Computed values

Compound, Case, Method, Remark, "C 1s binding energy (referenced to the vacuum level of the adsorbate-free surface, calibrated to one measured line) [eV]"
low-cristobalite SiO₂ (101) facet terminated by single silanols at 4.9/nm², "C atom (in C10H24N3W; bonded to N and 3 C; one of 2 alike) of the adsorbed product of the step O-H* + W(NtBu)2(NMe2)2 → O-W(NtBu)2(NMe2)* + HNMe2, surface coverage 0.61 nm⁻²", HSE06 ΔSCF on r²SCAN+rVV10 geometries, "its lab check passed, but had no case like this; the product may have lower forms", 291.25